Simulation summary

- BaAlGaSiSe6 in P1: SOGGA11 (remark: doubtful: it includes the strain energy of another functional's geometry) BaGa2SiSe6–BaAl2SiSe6 mixing energy (P1 endmembers as reference) 0.341 meV per atom